DFT results

Formula	System	Functional	Shortest bond from adsorbate Zr to surface S [Å]	Largest change in Zr-N bond length on adsorption [Å]
Zr(NMe2)4 adsorbed on a free monolayer of MoS2	adsorbed without dissociation, 0.72/nm²	r2SCAN+rVV10	3.35	0.028